## zinc-blende SiGe in F-43m, no. 216, Si vacancy defect neighboring B incorporated on the Si sublattice (VSi–BSi), an ordered alloy, charge -1, spin 1, about Cs symmetry, nucleus: Si with 4 Ge at 2.40 to 2.42 Å, 2.42 Å from the atom with the most spin, mean of 2 alike
r²SCAN on HSE06 geometries results
net spin on the atom (in its Voronoi cell): 0.056 electrons

## diamond cubic Si in Fd-3m, no. 227, substitutional Zn dopant (ZnSi), charge 0, spin 1, about C3v symmetry, nucleus: Si with 4 Si at 2.35 to 2.37 Å, 3.84 Å from the atom with the most spin, mean of 6 alike
HSE06 results
remark: the ground state is unsure; sensitive to the k-mesh
net spin on the atom (in its Voronoi cell): 0.037 electrons
net s spin on the atom (in its PAW sphere): 0.001 electrons
net p spin on the atom (in its PAW sphere): 0.013 electrons
net d spin on the atom (in its PAW sphere): 0.003 electrons

## α-quartz SiO2 in P3_221, no. 154, native O interstitial neighboring Zr incorporated on the Si sublattice (O_i–Zr_Si), charge +2, spin 1, about C1 symmetry, nucleus: Zr with 5 O at 1.89 to 2.36 Å, part of the defect, 3.45 Å from the atom with the most spin
r²SCAN on HSE06 geometries results
net spin on the atom (in its Voronoi cell): -0.001 electrons

## monoclinic ZrO2, O vacancy defect (VO), charge -1, spin 1/2, on the O site with 4 Zr at a mean 2.21 Å, about C1 symmetry, nucleus: Zr with 6 O at 2.10 to 2.29 Å, with the most spin
r²SCAN on HSE06 geometries results
net spin on the atom (in its Voronoi cell): 0.273 electrons

## monoclinic HfO2 in P2_1/c, no. 14, O vacancy defect neighboring In incorporated on the Hf sublattice (VO–InHf), charge -2, spin 1/2, on the O site with 3 Hf at a mean 2.08 Å, about C1 symmetry, nucleus: Hf with 7 O at 2.04 to 2.26 Å, 3.57 Å from the atom with the most spin
r²SCAN on HSE06 geometries results
net spin on the atom (in its Voronoi cell): 0.011 electrons

## tetragonal rutile SnO2, Al incorporated on the Sn sublattice (AlSn), charge 0, spin 1/2, about C2v symmetry, nucleus: Sn with 6 O at 2.03 to 2.21 Å, 2.21 Å from the atom with the most spin, mean of 2 alike
HSE06 results
net spin on the atom (in its Voronoi cell): -0.006 electrons
net s spin on the atom (in its PAW sphere): -0.003 electrons
net p spin on the atom (in its PAW sphere): -0.006 electrons
net d spin on the atom (in its PAW sphere): -0.002 electrons
net f spin on the atom (in its PAW sphere): 0.001 electrons

## beta-Si3N4 in P63/m, interstitial Fe, charge +2, spin 2, about Ci symmetry, nucleus: Si with 4 N at 1.70 to 1.77 Å, 2.83 Å from the atom with the most spin, mean of 2 alike, the lower in isotropic coupling's size of 2 such
HSE06 results
net spin on the atom (in its Voronoi cell): -0.002 electrons
net p spin on the atom (in its PAW sphere): -0.001 electrons

## zinc-blende GaP in F-43m, interstitial P, charge 0, spin 1/2, about Cs symmetry, nucleus: P with 4 Ga at 2.32 to 2.36 Å, 3.79 Å from the atom with the most spin, mean of 2 alike
HSE06 results
net spin on the atom (in its Voronoi cell): 0.016 electrons
net s spin on the atom (in its PAW sphere): 0.002 electrons
net p spin on the atom (in its PAW sphere): 0.008 electrons

## 4H-SiC in P6_3mc, no. 186, Si vacancy defect neighboring P incorporated on the Si sublattice (VSi–PSi), 4H polytype, charge -2, spin 1/2, on the hexagonal site of Si and the quasi-cubic site of Si, about C1 symmetry, nucleus: P with 4 C at 1.70 to 1.85 Å, part of the defect, 3.73 Å from the atom with the most spin
HSE06 results
net spin on the atom (in its Voronoi cell): -0.001 electrons

## ZB InP, In vacancy defect (VIn), charge -2, spin 1/2, about C3v symmetry, nucleus: P with 4 In at 2.56 to 2.58 Å, 4.08 Å from the atom with the most spin, mean of 3 alike
PBEsol on HSE06 geometries results
net spin on the atom (in its Voronoi cell): 0.045 electrons

## cubic Y2O3 in Ia-3, no. 206, F incorporated on the O sublattice (FO), charge 0, spin 1/2, about C1 symmetry, nucleus: Y with 6 O at 2.24 to 2.37 Å, 3.72 Å from the atom with the most spin
r²SCAN on HSE06 geometries results
remark: this charge is never the stable one
net spin on the atom (in its Voronoi cell): 0.121 electrons

## ZB GaAs, H interstitial (H_i), charge 0, spin 1/2, about C3v symmetry, nucleus: Ga with 1 H at 1.68 Å and 3 As at 2.43 Å, 3.39 Å from the atom with the most spin
HSE06 results
remark: this charge is never the stable one
net spin on the atom (in its Voronoi cell): 0.138 electrons
net s spin on the atom (in its PAW sphere): 0.066 electrons
net p spin on the atom (in its PAW sphere): 0.151 electrons
net d spin on the atom (in its PAW sphere): 0.004 electrons

## hafnon (HfSiO4), Si on the Hf site (SiHf), charge -1, spin 1/2, about C1 symmetry, nucleus: Hf with 8 O at 2.07 to 2.27 Å, 6.85 Å from the atom with the most spin
HSE06 results
net spin on the atom (in its Voronoi cell): 0.001 electrons
net d spin on the atom (in its PAW sphere): 0.001 electrons

## α-Al2O3, Hf incorporated on the Al sublattice (HfAl), charge 0, spin 1/2, about C3 symmetry, nucleus: Al with 6 O at 1.82 to 1.99 Å, 2.91 Å from the atom with the most spin, mean of 3 alike
DD-PBE0 on HSE06 geometries results
net spin on the atom (in its Voronoi cell): 0.003 electrons

## wurtzite GaN in P6_3mc, no. 186, Ga vacancy defect neighboring Si incorporated on the Ga sublattice (VGa–SiGa), charge -1, spin 1/2, about C1 symmetry, nucleus: Si with 4 N at 1.69 to 1.81 Å, part of the defect, 5.15 Å from the atom with the most spin
HSE06 results
net spin on the atom (in its Voronoi cell): 0.000 electrons

## HfZrO4 in Pc, La on Hf's site, polar orthorhombic phase, Hf and Zr in alternate (001) planes, charge +1, spin 1, about C1 symmetry, nucleus: Hf with 7 O at 2.01 to 2.24 Å, 2.2 Å from the atom with the most spin
DD-PBE0 on HSE06 geometries results
remark: a lower, rearranged state exists; the defect's images may have set the spin's place
net spin on the atom (in its Voronoi cell): -0.017 electrons

## rutile TiO2 in P42/mnm, interstitial H next to interstitial H, charge +1, spin 1/2, about C1 symmetry, nucleus: Ti with 6 O at 1.87 to 2.03 Å, 2.87 Å from the atom with the most spin
PBEsol on HSE06 geometries results
remark: this charge is never the stable one
net spin on the atom (in its Voronoi cell): 0.106 electrons

## w-AlN, Mg incorporated on the Al sublattice (MgAl), charge 0, spin 1/2, about C3v symmetry, nucleus: Al with 4 N at 1.84 to 1.91 Å, 3.78 Å from the atom with the most spin, mean of 6 alike
r²SCAN on HSE06 geometries results
net spin on the atom (in its Voronoi cell): -0.001 electrons

## zincite (ZnO), Zn vacancy defect neighboring N incorporated on the O sublattice (VZn–NO), charge 0, spin 1/2, about C1 symmetry, nucleus: Zn with 3 O at 1.96 to 1.99 Å and 1 N at 1.99 Å, 1.99 Å from the atom with the most spin
HSE06 results
remark: this charge is never the stable one
net spin on the atom (in its Voronoi cell): 0.011 electrons
net s spin on the atom (in its PAW sphere): -0.003 electrons
net d spin on the atom (in its PAW sphere): 0.012 electrons